Ni2Ga3/β-Ga2O3(100) interface by r²SCAN → interfacial energy 1.70 J m-2
In0.5625Ga0.4375Sb/In0.9375Ga0.0625As0.25Sb0.75 on InP0.375Sb0.625(110) by HSE06 + SOC (remark: a layer has next to no gap) → conduction band offset E_c(second layer) − E_c(first layer) -0.238 eV, computed band gap E_g of the first layer 0.206 eV
Si0.5Ge0.5/Si(001) interface containing H interstitials, 1.69×10¹⁴ per cm² by HSE (remark: the alloy is an ordered stand-in) → segregation energy from bulk Si 0.00 eV, segregation energy from bulk Si0.5Ge0.5 -0.10 eV, dopant energy difference (Si0.5Ge0.5 interior minus Si interior) 0.10 eV
Co/CdTe(110) interface by r²SCAN → interfacial energy 1.65 J m-2